First-principles data

Task: estimate the r2SCAN result for B31 C1 N31 Ti1 (No. 160).
Answer: shear modulus 341 GPa and Young's modulus (Y) 784 GPa

Task: estimate the r2SCAN result for Gd12V11O36 (gadolinium vanadium oxide) (No. 2).
Answer: shear modulus 85 GPa and Young's modulus (Y) 219 GPa

Task: estimate the r2SCAN result for Pb3CdRu4O14 (C2).
Answer: shear modulus 78 GPa and Young's modulus (Y) 197 GPa

Q: What does r2SCAN give for ZnAu2O4 (Fddd)?
A: The shear modulus is 27 GPa and the Young's modulus (Y) is 74 GPa.

Task: estimate the r2SCAN result for Mg2ZnBeSe4 (I-4).
Answer: shear modulus 26 GPa and Young's modulus (Y) 68 GPa

Q: What does r2SCAN+rVV10 give for B31 P32 Si1 (No. 160)?
A: The shear modulus is 145 GPa and the Young's modulus (Y) is 338 GPa.

Q: What does r2SCAN+rVV10 give for Na2HfGeO5 (Cmc21)?
A: The shear modulus is 55 GPa and the Young's modulus (Y) is 141 GPa.

Task: estimate the r2SCAN+rVV10 result for In3As2 (indium arsenide) (No. 164).
Answer: shear modulus 7 GPa and Young's modulus (Y) 21 GPa

Task: estimate the r2SCAN result for the Rh-Nb-Ga compound Rh2NbGa (No. 139).
Answer: shear modulus 77 GPa and Young's modulus (Y) 208 GPa

Task: estimate the r2SCAN result for Be1 Ga2 O8 Si2 (No. 142).
Answer: shear modulus 116 GPa and Young's modulus (Y) 294 GPa

Task: estimate the r2SCAN result for sodium wolframate (Na2WO4) (No. 15).
Answer: shear modulus 12 GPa and Young's modulus (Y) 31 GPa

Task: estimate the r2SCAN result for C3 In2 N6 (No. 193).
Answer: shear modulus 16 GPa and Young's modulus (Y) 44 GPa

Task: estimate the r2SCAN result for B1 Ba1 C2 La2 O1 (No. 63).
Answer: shear modulus 36 GPa and Young's modulus (Y) 95 GPa

Q: What does r2SCAN give for Ge1 Hg1 Na2 O4 (No. 31)?
A: The shear modulus is 20 GPa and the Young's modulus (Y) is 55 GPa.

Q: What does r2SCAN give for the Mn-Fe-Co-Al compound MnFe6Co4Al (No. 25)?
A: The shear modulus is 103 GPa and the Young's modulus (Y) is 258 GPa.

Q: What does r2SCAN+rVV10 give for ordered Ga0.875Al0.125P (No. 216)?
A: The shear modulus is 57 GPa and the Young's modulus (Y) is 141 GPa.

Q: What does r2SCAN give for the Nb-Pt compound NbPt (No. 51)?
A: The shear modulus is 106 GPa and the Young's modulus (Y) is 277 GPa.

Task: estimate the PBEsol result for Nb2MoO3 (niobium molybdenum oxide) (No. 123).
Answer: shear modulus 131 GPa and Young's modulus (Y) 338 GPa

Q: What does r2SCAN give for the W-Co-Al compound W8CoAl (No. 65)?
A: The shear modulus is 142 GPa and the Young's modulus (Y) is 363 GPa.

Task: estimate the r2SCAN result for Sc2Ti2C3 (scandium titanium carbide) (No. 12).
Answer: shear modulus 112 GPa and Young's modulus (Y) 269 GPa

Q: What does r2SCAN+rVV10 give for La2GaN3 (C2/c)?
A: The shear modulus is 67 GPa and the Young's modulus (Y) is 173 GPa.

Task: estimate the r2SCAN result for MgHf2B3 (P-3m1).
Answer: shear modulus 94 GPa and Young's modulus (Y) 231 GPa

Q: What does r2SCAN give for YPd5Si (yttrium palladium silicide) (No. 123)?
A: The shear modulus is 60 GPa and the Young's modulus (Y) is 160 GPa.

Q: What does r2SCAN+rVV10 give for Pb2PdSn3O12 (lead palladium tin oxide) (No. 65)?
A: The shear modulus is 73 GPa and the Young's modulus (Y) is 195 GPa.

Task: estimate the r2SCAN result for Sc2NiAl4Ge2 (I4/mmm).
Answer: shear modulus 66 GPa and Young's modulus (Y) 163 GPa

Task: estimate the r2SCAN result for burnt lime (CaO) (No. 87).
Answer: shear modulus 54 GPa and Young's modulus (Y) 134 GPa
As measured, CaO (Fm-3m) has a Young's modulus of 181 GPa (polycrystal, 273 K). As measured, CaO (lime, Fm-3m) has a shear modulus of 76.1 GPa (polycrystal, 298 K, 98% dense, ultrasonic interferometry).

Q: What does r2SCAN give for Ni2B (Pa-3)?
A: The shear modulus is 58 GPa and the Young's modulus (Y) is 160 GPa.

Q: What does r2SCAN+U give for LiMg7GeV15O32 (Cm)?
A: The shear modulus is 72 GPa and the Young's modulus (Y) is 188 GPa.

Q: What does r2SCAN give for NaGaTe2 (sodium gallium telluride) (No. 122)?
A: The shear modulus is 7 GPa and the Young's modulus (Y) is 20 GPa.

Task: estimate the r2SCAN result for Li1 Mg1 O6 Sc1 Te1 (No. 146).
Answer: shear modulus 90 GPa and Young's modulus (Y) 224 GPa

Q: What does r2SCAN give for Ba4ZnO5 (Imm2)?
A: The shear modulus is 31 GPa and the Young's modulus (Y) is 82 GPa.

Q: What does r2SCAN give for As1 Cs1 La8 O9 Si3 Zn4 (No. 11)?
A: The shear modulus is 44 GPa and the Young's modulus (Y) is 111 GPa.